Computed values

Calculations on the reaction O-[C5H13O2Si]* + MoO2Cl2 → O-MoO2Cl* + [C5H13O2Si]Cl at a full inhibitor layer of trimethoxy(propyl)silane (bound by Si(nPr)(OMe)3 + H* → SiC5H13O2* + CH4O; 0.7 per nm²) on methylated amorphous SiO2 (a model of SiOCH), with 2.8 Si-CH3 and 1.4 OH per nm² (1.45 nm² cell) with r2SCAN+rVV10 (remark: not checked against measurements; one patch of a glass that a learned potential made; the slab may have a lower form) yield a transition-state energy relative to the separated reactants of 0.78 eV, a barrier height measured from the adsorbed state of 1.36 eV, an adsorbed-product state energy with respect to the isolated reactants of -0.10 eV and a reaction energy between isolated reactants and isolated products of 0.64 eV.
With r2SCAN+rVV10, we obtain for B1-phase Zn0.67Mg0.33O with Y occupying 4.17% of the cation sites and 2.08% of the cation sites vacant for charge compensation (cell and ions relaxed to zero stress, single Zn29Mg16Y2O48 SQS cell) (remark: this method missed its lab check) an energy relative to the wurtzite phase of -11.2 meV per formula unit.
Calculations on acac_ad + CH3OH_ad → Hacac_ad + CH3O_ad on the (0001) surface of Ru (Hacac: acetylacetone (enol), acac: acetylacetonate) with harmonic transition-state theory on rev-vdW-DF2 (remark: this method missed its lab check on barriers) yield a base-10 logarithm of the per-site forward rate constant in s⁻¹ at 200 °C and unit coverages of 11.7, a base-10 logarithm of the per-site forward rate constant in s⁻¹ at 300 °C and unit coverages of 11.7, a base-10 logarithm of the per-site forward rate constant in s⁻¹ at 400 °C and unit coverages of 11.8 and a log10 of the reverse reaction rate per site in s⁻¹ at unit coverages and 300 °C of 11.3.
Calculations on a Zn atom (neighbours O at 1.91, 1.98, 1.99 and 2.06 Å; nearest metal Ga at 2.85 Å; 4.54 Å from the defect) at an O vacancy (charge +1; the missing O was bonded to 3 In and 1 Ga; nearest metals In at 2.3 Å, Ga at 2.3 Å, In at 2.4 Å, In at 2.5 Å and In at 3.6 Å) in amorphous InGaZnO4 of low density (4.75 g/cm³) with LAK on r2SCAN geometries (remark: not checked against measurements; a learned potential made the glass; the isotropic part lacks core polarization; this form is never the stable one in HSE06) yield a ⁶⁷Zn isotropic hf coupling of 6.4 MHz, a smallest-magnitude principal component of the zinc-67 hyperfine interaction of 5.6 MHz, a ⁶⁷Zn hyperfine principal value (intermediate in magnitude) of 5.9 MHz and a ⁶⁷Zn HFC tensor principal value of greatest magnitude of 7.8 MHz.
Calculations on a Zr atom (bonded to 6 O at 1.99 to 2.35 Å and 1 N at 2.62 Å; 2.7 Å into the monoclinic ZrO2(010) from the electrode's outer plane) in a stack of m-ZrO2(010) with TiN(001) top and bottom electrodes with LAK ΔSCF on r2SCAN geometries (remark: atoms' shifts narrowly missed their lab check; one small model of the interface; the stack has a lower, rebuilt form; the stack's own moments are left out; a final state screened by an electron from the metal, up to 1 eV under the poorly screened one; the oxide's binding energies are probably too high) yield a ΔEB(Zr 3d) relative to ZrF4 vapor (solid referred to the Fermi level, vapor to the vacuum level) of -8.79 eV.
With r2SCAN ΔSCF on r2SCAN+rVV10 geometries, we obtain for an O atom (bonded to C, and to Hf of the surface) of intact adsorbed CF3COOH on HfO2 (amorphous, 6.7 surface OH per nm²) (areal coverage of 0.84 per square nanometer) (remark: its lab check passed, but had no case like this; one small patch, and a learned potential made the glass; at best metastable, as a reacted form is lower; a bond of the surface opens) a binding energy Eb of the oxygen 1s level with respect to the vacuum level of the surface without adsorbates (calibrated to one measured line) of 535.93 eV, an O 1s binding energy shift relative to the substrate peak of 1.58 eV, an initial-state term of ΔEB(O 1s) relative to the substrate line of 0.44 eV and a relaxation contribution to the O 1s chemical shift with respect to the substrate peak of 1.14 eV.
With scalar-relativistic r2SCAN, we obtain for a neutral He atom interacting with a neutral Au atom in vacuum (spin-polarized (unrestricted), lowest state found) a net number of unpaired electrons at 1.4 Å of 1, a net number of unpaired electrons at 1.5 Å of 1, a net number of unpaired electrons at 1.6 Å of 1, a net number of unpaired electrons at 1.8 Å of 1, a net number of unpaired electrons at 2 Å of 1 and a net number of unpaired electrons at 2.2 Å of 1.
With dielectric-dependent r2SCAN hybrid on r2SCAN geometries, we obtain for the 30° Shockley partial in SiC [F-43m] (Burgers vector 1/6⟨112⟩, line along ⟨110⟩, glide plane (111), core structure: glide set, with its core atoms paired along the line, dipole array with cores 15 Å apart) (remark: the same calculation in HSE06 missed its lab check) a HOMO position above bulk Ev, both cores considered, bulk bandgap 2.6 eV of 0.54 eV and a LUMO energy above the bulk valence-band edge, both cores considered, with a bulk bandgap of 2.6 eV of 2.74 eV.
Calculations on a Va_As-Va_Ga pair in CuAu-type In0.5Ga0.5As (ordered alloy, lowest-energy configuration for each charge state) with HSE06 (remark: not checked against measurements) yield a shift of the defect formation energy on -1.5% hydrostatic volume change, q = -2, Fermi level pinned at the valence band maximum of -181 meV, an E_form(ε_biax = -2%) − E_form(ε_biax = 0), (001) plane, q = -2, EF = EV of -500 meV, a formation energy at -1% strain under uniaxial stress along [100] (tetragonal axes) relative to the unstrained crystal, charge state -2, energetically most favourable orientation, Fermi level at the valence band maximum of -251 meV and a formation energy at +1% strain under uniaxial stress along [100] (tetragonal axes) relative to the unstrained crystal, charge state -2, energetically most favourable orientation, Fermi level at the valence band maximum of -41 meV.
Calculations on InCl3 adsorbed on TiN(111) terminated by a NH monolayer that continues the N sublattice (intact molecule, surface coverage 1.08 nm^-2) with vdW-DF2 (remark: an idealized termination) yield a shortest adsorbate–surface In–N distance of 2.29 Å.
With PBEsol, we obtain for orthorhombic vanadium boride V3B4 [Immm] (r2SCAN-optimized geometry with lattice parameters a < b < c) a product of bulk resistivity and electron mean free path for current along a, with constant mean free path of 7.82 ×10⁻¹⁶ Ω m², a resistivity–mean free path product for transport along b, constant-λ approximation of 9.76 ×10⁻¹⁶ Ω m², a (ρ₀λ)_c, constant mean free path of 10.0 ×10⁻¹⁶ Ω m² and a ρ·λ (constant-MFP model, with ρ taken as 3/Tr σ) of 9.09 ×10⁻¹⁶ Ω m².
With ωB97X-D3(BJ), we obtain for an intermediate of the gas-phase silylation Rh(C2H4)2Cp + SiH4 → Rh(C2H4)2(SiH3) + CpH (singlet, of the bonds the reaction breaks or makes it has only Rh-C (old) and Rh-Si (new)) a d(H–C) for the bond formed by the reaction of 2.49 Å and a Mayer bond order of the new H–C bond made by the reaction of 0.00.